1. interstitial H near the interface of Al2O3 on cation-terminated In0.5Ga0.5As(001), 5.1 Å into the amorphous Al2O3 from interface 1, the upper cation-terminated (001) face of In0.5Ga0.5As against Al2O3, bonded to 1 O at charge +1, bonded to 2 Al at charge -1, Fermi level at the VBM of In0.5Ga0.5As, against H2 molecules: DFT-r2SCAN (remark: one site in one model; not checked against measurements) formation energy, charge state -1 2.35 eV
2. SiH2Cl adsorbed on Si-terminated IrSi(011) (axes b < a < c) precovered with 7.6 Si per nm², cell cross-section 1.57 nm^2: rev-vdW-DF2 (remark: this method missed its lab check on clean surfaces) formation energy (gas-phase references: SiH4, HCl, H2) -1.58 eV, shift in adsorption energy vs. the clean surface (positive if weaker) 0.85 eV
3. a Ga vacancy near the interface of pseudomorphic Al0.5Ga0.5N on GaN(0001), 1.6 Å into the GaN from interface 2, the N face, (000-1), of GaN against Al0.5Ga0.5N, at a site bonded to 4 N, Fermi level at the VBM of GaN, against α-Ga: DFT-r2SCAN (remark: one site in one model; the defect moves or rebonds away from this site; not checked against measurements) formation energy, charge state +4 7.66 eV, formation energy, charge state +2 7.61 eV
4. CH2CHC on Pt(111): rev-vdW-DF2 (remark: this method missed its lab check) ΔE_form (ref. CH4(g) and H2(g)) 2.57 eV
5. SiH3SiH2SiH2 adsorbed on (111)-oriented, Ni/Si-terminated NiSi after prior adsorption of 6.9 Cl atoms per nm², cell cross-section 1.16 nm^2: optB88-vdW//rev-vdW-DF2 (remark: the same calculation in rev-vdW-DF2 missed its lab check on clean surfaces) ΔE_form (ref. SiH4(g) and H2(g)) -0.54 eV, shift in adsorption energy vs. the clean surface (positive if weaker) 0.46 eV
6. an O vacancy near the interface of orthorhombic HfO2(100) on amorphous SiO2, 0.7 Å into the orthorhombic HfO2 from interface 1, at a site bonded to 2 Hf, Fermi level at the VBM of orthorhombic HfO2, against O2 molecules: DFT-HSE06 (remark: one site in one model; a lower state of another sort isn't counted; not checked against measurements) formation energy, charge state +2 -2.80 eV
7. substitutional fluorine impurity (F_O) in an amorphous oxide of Ga and Zn in the atomic ratio 1:1, site: O, original coordination: 3 Ga (1.85, 1.86, 1.87 Å), Fermi level: CBM, reference states: ½F2 and ½O2: DFT-r2SCAN (remark: a learned potential made the glass; not checked against measurements; one site in one model; the ion has left its site, so it's more like an interstitial near a neutral vacancy; includes a lasting rearrangement of the glass) formation energy of the defect in the -1 charge state 0.75 eV
8. zinc substituting for hafnium near the interface of amorphous HfO2 on amorphous InGa3Zn2O8, d = 2.5 Å from interface 2 (a-HfO2 side), 6-coordinated by O, EF = EV of a-InGa3Zn2O8, reservoirs hcp Zn and hcp Hf: HISS (remark: one site in one model; a hybrid's energy for a metal is a doubtful reference; not checked against measurements) formation energy, charge state -2 12.88 eV
9. atomic H adsorbed on Al-terminated RuAl(100) precovered with 3.7 I per nm², 1.07 nm² cell: optB88-vdW//rev-vdW-DF2 (remark: the same calculation in rev-vdW-DF2 missed its lab check on clean surfaces) formation energy relative to H2(g) -0.13 eV, shift in adsorption energy vs. the clean surface (positive if weaker) 0.12 eV
10. BCl2 on Rh(100): optB88-vdW//rev-vdW-DF2 (remark: the same calculation in rev-vdW-DF2 missed its lab check; some starts fell apart, so it may be short-lived) formation energy (gas-phase references: HCl, BH3, H2) -3.43 eV
11. Ir(CH3C(O)CHC(CH2)O)(acac)2 adsorbed on Ir(100), acac: acetylacetonate: optB88-vdW//rev-vdW-DF2 (remark: the same calculation in rev-vdW-DF2 missed its lab check) reaction energy to form it from solid iridium and gaseous CH4, H2O and H2 12.64 eV
12. CHC adsorbed on Al/Co-terminated CoAl(110) precovered with 6.6 O per nm², 0.91 nm² cell: r2SCAN+rVV10//rev-vdW-DF2 (remark: the same calculation in rev-vdW-DF2 missed its lab check on clean surfaces; the energy of spin polarization is rev-vdW-DF2's; the slab's lower magnetic state isn't used) ΔE_form (ref. CH4(g) and H2(g)) 2.40 eV, shift in adsorption energy vs. the clean surface (positive if weaker) -0.19 eV
13. near-interfacial Si-site C in the Al2O3/4H-SiC(0001) system, 5.9 Å into the 4H-SiC from interface 1, the Si face, (0001), of 4H-SiC against Al2O3, at a site bonded to 4 C, Fermi level at the VBM of 4H-SiC, against graphite and Si: DFT-r2SCAN (remark: one site in one model; not checked against measurements) formation energy, charge state 0 3.84 eV
14. CHCHCC on η2-CuAl(001) with mixed Al/Cu termination (cell axes ordered b < c < a): optB88-vdW//rev-vdW-DF2 (remark: the same calculation in rev-vdW-DF2 missed its lab check) ΔE_form (ref. CH4(g) and H2(g)) 5.82 eV
15. interstitial H in amorphous In2O3 (in cells of 150 atoms), mean over sites, Fermi level at the conduction band minimum, against ½H2: HSE06 (relaxed in HSE06) (remark: a learned potential made the glass; not checked against measurements; some of its traps are shallow in r2SCAN, and may ionise in a larger cell) formation energy of the defect in the -1 charge state 1.29 eV
16. atomic H adsorbed on Ru/Si-terminated CsCl-type RuSi(110) precovered with 7.2 Cl per nm², 0.97 nm² cell: optB88-vdW//rev-vdW-DF2 (remark: the same calculation in rev-vdW-DF2 missed its lab check on clean surfaces) formation energy relative to H2(g) 0.01 eV, shift in adsorption energy vs. the clean surface (positive if weaker) 0.20 eV
17. atomic H adsorbed on Al-terminated θ-CuAl2(001) precovered with 13.7 H per nm², cell cross-section 1.83 nm^2: r2SCAN+rVV10//rev-vdW-DF2 (remark: the same calculation in rev-vdW-DF2 missed its lab check on clean surfaces; the surface itself rearranges; may include a further rebuilding of the surface) formation energy relative to H2(g) -0.14 eV
18. interstitial oxygen near the interface between amorphous Al2O3 and the underlying amorphous InGaZnO4, d = 4.4 Å from interface 1 into a-InGaZnO4, bonding: 2 O (q = +2), 2 Ga + 1 Zn (q = -2), EF = VBM of a-InGaZnO4, reference: molecular O2: HISS (remark: one site in one model; includes a wider rearrangement of the stack; its depth differs with its charge; not checked against measurements) formation energy, charge state +2 -2.13 eV
19. O interstitial defect in amorphous InGaZnO4, at a site where it rests at charge 0 as a peroxide ion, with O bonded to Ga at 1.94 Å, Ga at 2.32 Å, and O bonded to Ga at 1.89 Å, Zn at 2.27 Å, Zn at 2.36 Å, Fermi level at the conduction band minimum, against ½O2: DFT-r2SCAN (remark: a learned potential made the glass; not checked against measurements, and a related check on crystals missed; a single hole may be bound too weakly; one site in one model) formation energy of the defect in the -1 charge state 0.26 eV
20. V_Ga near the HfO2/(0001)-oriented GaN interface, GaN/HfO2, Ga-polar (0001) GaN at interface 1, 6.1 Å into GaN, 4×N coordination, EF at VBM of GaN, against α-Ga: DFT-HSE06 (remark: one site in one model; the defect moves or rebonds away from this site; a hybrid's energy for a metal is a doubtful reference; not checked against measurements) formation energy, charge state +4 4.45 eV, formation energy, charge state +3 4.76 eV, formation energy, charge state +2 5.88 eV
21. NH2NH adsorbed on Ru(10-15) precovered with 5.9 C2H5 per nm², 1.35 nm² cell: optB88-vdW//rev-vdW-DF2 (remark: the same calculation in rev-vdW-DF2 missed its lab check on clean surfaces; the layer rearranges into a higher form than its reference, and a lower one may exist; the layer has a lower arrangement that the search missed; the search may have missed a lower arrangement of the layer) ΔE_form (ref. NH3(g) and H2(g)) 1.02 eV, shift in adsorption energy vs. the clean surface (positive if weaker) 1.04 eV
22. near-interfacial C-site Si in the SiO2/4H-SiC(1-100) system, 2.1 Å into the 4H-SiC from interface 2, at a site bonded to 4 Si, Fermi level at the VBM of 4H-SiC, against Si and graphite: DFT-HSE06 (remark: one site in one model; includes a wider rearrangement of the stack; its rebonding leaves an atom further out short of a bond; not converged with the cell's size; not checked against measurements) formation energy, charge state +4 2.61 eV
23. CHCN on the Al-terminated (100) surface of NiAl: rev-vdW-DF2 (remark: this method missed its lab check) formation energy (gas-phase references: CH4, NH3, H2) 1.98 eV
24. interstitial H close to the interface of Al2O3 on the In-terminated (001) surface of InAs, 1.0 Å into the InAs from interface 2, the lower cation-terminated (001) face of InAs against Al2O3, bonded to 1 O at charge +1, bonded to 1 In at charge -1, Fermi level at the VBM of InAs, against H2 molecules: DFT-HSE06 (remark: one site in one model; not converged with the cell's size; not checked against measurements) formation energy, charge state +1 -1.39 eV
25. SiH3SiH2 adsorbed on (100)-oriented CoSi with Co/Si termination after predeposition of 13.7 Si atoms/nm², cell cross-section 1.17 nm^2: r2SCAN+rVV10//rev-vdW-DF2 (remark: the same calculation in rev-vdW-DF2 missed its lab check on clean surfaces; the slab's lower magnetic state isn't used) ΔE_form (ref. SiH4(g) and H2(g)) -0.86 eV, shift in adsorption energy vs. the clean surface (positive if weaker) 1.94 eV
26. zinc substituting for hafnium near the interface of amorphous HfO2 on amorphous InGaZn4O7, d = 1.0 Å from interface 2 (a-HfO2 side), 7-coordinated by O, EF = EV of a-InGaZn4O7, reservoirs hcp Zn and hcp Hf: HISS (remark: one site in one model; a hybrid's energy for a metal is a doubtful reference; not checked against measurements) formation energy, charge state 0 9.86 eV, formation energy, charge state -1 12.70 eV
27. single O vacancy near where noncrystalline Al2O3 meets the (11-20) face of ZnO, 3.8 Å into the ZnO from interface 1, at a site bonded to 4 Zn, Fermi level at the VBM of ZnO, against O2 molecules: HISS (remark: one site in one model; not checked against measurements) formation energy, charge state +2 -0.14 eV, formation energy, charge state +1 2.48 eV, formation energy, charge state 0 4.47 eV
28. interstitial O in amorphous In-Ga oxide (In:Ga = 2:1), at a site where it rests at charge 0 as a peroxide ion, with O bonded to Ga at 1.92 Å, In at 2.18 Å, and O bonded to In at 2.15 Å, In at 2.26 Å, Fermi level at the conduction band minimum, against ½O2: DD-PBE0 (remark: a learned potential made the glass; not checked against measurements, and a related check on crystals missed; a single hole may be bound too weakly; one site in one model) formation energy of the defect in the -1 charge state 0.22 eV
29. As vacancy in the interfacial region of pseudomorphic In0.5Ga0.5P on GaAs(001), 4.9 Å into the GaAs from interface 1, at a site bonded to 4 Ga, Fermi level at the VBM of GaAs, against grey As: DFT-r2SCAN (remark: one site in one model; not checked against measurements) formation energy, charge state +3 3.84 eV, formation energy, charge state +2 3.67 eV, formation energy, charge state +1 3.24 eV, formation energy, charge state 0 3.72 eV, formation energy, charge state -1 4.17 eV
30. Al(N(CH3)2)(acac) adsorbed on Al-terminated Ni2Al3(10-11), acac: acetylacetonate: r2SCAN+rVV10//rev-vdW-DF2 (remark: the same calculation in rev-vdW-DF2 missed its lab check) formation energy w.r.t. Al(s) + CH4(g) + H2O(g) + NH3(g) + H2(g) 3.24 eV
31. SiH3SiH2 adsorbed on Mo(110) already carrying 5.3 I adatoms per square nanometre, cell cross-section 1.12 nm^2: r2SCAN+rVV10//rev-vdW-DF2 (remark: the same calculation in rev-vdW-DF2 missed its lab check on clean surfaces; the layer rearranges into a higher form than its reference, and a lower one may exist; an adsorbate has partly split; an adsorbed state may be short-lived) ΔE_form (ref. SiH4(g) and H2(g)) -1.92 eV, shift in adsorption energy vs. the clean surface (positive if weaker) 0.55 eV
32. an O vacancy near the interface of amorphous ZrO2 on amorphous SiO2, 2.0 Å into the amorphous ZrO2 from interface 2, at a site bonded to 3 Zr, Fermi level at the VBM of amorphous ZrO2, against O2 molecules: DFT-r2SCAN (remark: one site in one model; a lower structure may be missing; not checked against measurements) formation energy, charge state +2 -1.82 eV